Crystal  Space group  Case  Method  Relative coherence contribution to the lattice thermal conductivity at room temperature (BTE, r2SCAN, one element's mass changed) [%]  r2SCAN BTE 4ph share of heat-carrying phonon scattering at room temperature with mass substitution on one element [%]  Phonon mean free path at 50% cumulative lattice thermal conductivity at room temperature (BTE, r2SCAN, one element's mass changed) [nm]  κL along a at room temperature (BTE, r2SCAN, one element's mass modified) [W/(m K)]  b-direction κph at room temperature from the Peierls–Boltzmann equation at the r²SCAN level, with one element assigned a different atomic mass [W/(m K)]  r²SCAN Boltzmann transport lattice thermal conductivity κ_lat along c at room temperature with an artificial mass for one element [W/(m K)]
AcAs  Fm-3m, No. 225  temperature: 300, mass of: As, mass: 31.0  Boltzmann equation in r2SCAN, with As's mass set to 31  0.00  13.0  106.5  11.81  11.81  11.81